DFT results

According to PBEsol+D3, a 2D form of GeI2La2 (P-3m1) (1-layer-thick film) (remark: doubtful) has a directionally averaged hole effective mass (harmonic mean) of 0.616 mₑ. At the GAM level, a Be(Ga) center in SC16 gallium(III) arsenide (1-in-32 replacement) (remark: doubtful: it includes the strain energy of another functional's geometry) shows a substitutional energy of 1.68 eV.